trigonal CsKHfF6 (P3m1, #156), keeping the CsRbHfF6 lattice; DFT (PBEsol); mean distance to the nearest neighbour: 2.199 Å; mean distance from the K site to its 12 nearest neighbours: 3.168 Å